Calculated properties

Within HSE, an Au dopant on a Si site (Au(Si)) in beta-silicon carbide (3C polytype, charge +2, spin 1/2, about C3v symmetry, nucleus: C with 3 Si at 1.88 Å and 1 Au at 2.10 Å, with the most spin) is found to have a principal ¹³C hyperfine value (smallest in size) of 1.90 MHz, a principal ¹³C hyperfine value (middle in size) of 1.90 MHz, a principal ¹³C hyperfine value (largest in size) of 111 MHz and a core-polarization part of the isotropic ¹³C hyperfine coupling of -42.4 MHz.

Within HSE, the Be–vacancy pair (Be(C)–V(C)) in cubic diamond (carbon) (charge -2, spin 1, about C3v symmetry, nucleus: C with 3 C at 1.51 to 1.52 Å, with the most spin, mean of 3 alike) is found to have a principal ¹³C hyperfine value (smallest in size) of 105 MHz, a principal ¹³C hyperfine value (middle in size) of 105 MHz, a principal ¹³C hyperfine value (largest in size) of 183 MHz and a core-polarization part of the isotropic ¹³C hyperfine coupling of -28.9 MHz.